Simulation summary

At the r²SCAN level, MgAl2B28 in P1 shows an electron effective mass along an axis tilted 20 degrees from [1−10] of 0.59 mₑ, a me* at 15° from c of 0.85 mₑ and a mn* at 17° to the bc-plane normal of 2.0 mₑ. According to r²SCAN+rVV10, NaB3H8 in Pmmn has an electron effective mass along the a axis of 0.43 mₑ, an electron effective mass along the b axis of 0.90 mₑ and an electron effective mass along [001] of 1.1 mₑ.